{"compound": "Zr2Ti2CrN5", "space_group": "I4mm", "method": "AM05", "remark": "not the ground state", "mean density of states in a window of roughly ±0.2 eV centred on EF [states/eV per atom]": 0.376, "degree of spin polarisation around EF [%]": -3.29, "largest local spin magnetic moment μ_spin [μB]": 2.474}